Computed values

Q: What does PET-MAD-S 1.6 (machine-learned potential) give for yttrium indium nitride (Y2InN) (Cmcm, #63) (remark: without LO-TO splitting)?
A: The ω_max(Γ) is 366 cm⁻¹.

Q: What does vdW-DF give for Ti substituting for V (site 1 of 3) in V3GaO8 (Cm) (16.7% Ti)?
A: The total magnetic moment per cell is 3 μB and the maximum atom-resolved spin moment is 0.914 μB.

Q: What does r2SCAN+rVV10 give for a neutral vacancy on the selenium sublattice (site 1 of 4) in tantalum tungsten molybdenum selenide (TaW2MoSe8) (P-6m2, #187) (supercell of 36 atoms)?
A: The density of states N(E) averaged over approximately E_F ± 0.4 eV is 0.249 states/eV per atom.

Q: What does DFT (PBEsol) give for the (110) facet of Pt2NiAg intermetallic (P4/mmm, #123) (7.7-Å-thick slab)?
A: The density of states N(E) averaged over approximately E_F ± 0.2 eV is 1.292 states/eV per atom, the electron spin polarization in an energy window around E_F is -52.28 % and the maximum atom-resolved spin moment is 0.803 μB.

Q: What does HSE06 hybrid DFT give for platinum palladium nickel silicide (PtPdNi2Si2) (P4mm, #99)?
A: The density of states N(E) averaged over approximately E_F ± 0.4 eV is 0.121 states/eV per atom.

Task: estimate the HLE16 result for a neutral vacancy on the oxygen sublattice (next to 1 Ga) in strontium ruthenium gallium oxide (Sr4RuGaO8) (Cmmm, #65) (supercell of 28 atoms) (remark: not the ground state).
Answer: total magnetic moment per cell 4 μB and maximum atom-resolved spin moment 1.534 μB

Q: What does r2SCAN meta-GGA give for Ba8Mg2InSn intermetallic (I4/mmm, #139)?
A: The calculated energy band gap is 0.0 eV.

Task: estimate the DFT (PBEsol) result for the (110) surface of DyCd (Pm-3m) (5.3 Å film).
Answer: surface formation energy 0.8 J m-2